First-principles data

Q: What does hybrid DFT (HSE06) give for Ga<sub>3</sub>AlPN<sub>3</sub> (space group Pm)?
A: The mixing energy relative to Ga<sub>3</sub>AlP<sub>4</sub> and Ga<sub>3</sub>AlN<sub>4</sub> in the Pm structure is 201.5 meV per atom.